formula  system  theory  remark  isotropic ¹⁹⁵Pt hyperfine coupling a [MHz]
antiferrodistortive strontium titanate  Pt_Ti, charge +1, spin 1/2, about C1 symmetry, nucleus: Pt with 6 O at 1.93 to 1.99 Å, part of the defect and with the most spin  r2SCAN on HSE06 geometries  transition-metal guests' couplings missed their lab check; much of the isotropic part may be the PAW potential's error; some of the distortion may be the host's own; the orbital term is left out, and may be large; in a test radical the isotropic part was over 25% off the all-electron value  -455